| compound | space group | case | method | remark | energy of substitution [eV] |
|---|---|---|---|---|---|
| Se₆TaZr₂ | P1̄ | As-for-Se substitution (AsSe) (next to 2 Ta and 1 Zr), 1-in-24 replacement | rVV10 | - | 1.14 |
| CaAl2Te4 | Cccm | As substituting for Te (site 2 of 2), 1 in 16 | GGA-PBEsol | - | 1.42 |
| Mg₅Zn | Pmmm | Al-for-Zn substitution (AlZn), 1-in-12 replacement | GGA-PBEsol | - | 0.24 |
| CuGaZr | P6̄m2 | Sc-for-Zr substitution (ScZr) (site 1 of 2), 1-in-12 replacement | HSE06 | - | 0.00 |
| Ca2CuO3 | Immm | Mg substituting for Cu, 1 in 5 | HSE06 | - | -2.97 |
| N₄Ti₃Zr | I4/mmm | O-for-N substitution (ON) (next to 4 Ti and 2 Zr), 1-in-16 replacement | r²SCAN | - | -1.72 |
| AsGa₄InP₄ | Imm2 | Sn-for-Ga substitution (SnGa) (site 3 of 4), 1-in-12 replacement | GGA-PBEsol | - | 1.56 |
| C₄Nb₂TaV | P4/mmm | Hf-for-Nb substitution (Hf_Nb), 1-in-8 replacement | HSE06 | doubtful: it includes the strain energy of another functional's geometry | -0.68 |
| PdSe2 | Pa-3 | Ga substituting for Pd, 1 in 8 | r2SCAN+SOC | - | 0.22 |
| GaInN₃Sc | P3̄m1 | Ti-for-Sc substitution (TiSc), 1-in-8 replacement | HSE06 | doubtful: it includes the strain energy of another functional's geometry | 1.74 |
| Al₂MgO₄ spinel | Fd3̄m | Sr-for-Mg substitution (SrMg), 1-in-8 replacement | r2SCAN+rVV10 | - | 2.08 |
| BeGeHgSe₄ | I4̄ | Al-for-Ge substitution (AlGe), 1-in-5 replacement | GGA-PBEsol | - | -0.45 |
| CdPPd₅ | P4/mmm | S-for-P substitution (SP), 1-in-4 replacement | GGA-PBEsol | - | 1.02 |
| Ba₂O₆SnZr | Fm3̄m | Ga-for-Sn substitution (GaSn), 1-in-4 replacement | MACE-MPA-0 (machine-learned potential) | - | 0.97 |
| Ge₁₁Sn | R3 | N-for-Ge substitution (NGe) (site 2 of 7), 1-in-44 replacement | HSE06 | - | 3.02 |
| hexagonal GeSb₄Te₇ | P3̄m1 | Si-for-Sb substitution (SiSb) (site 1 of 2), 1-in-16 replacement | r2SCAN+rVV10 | - | 0.78 |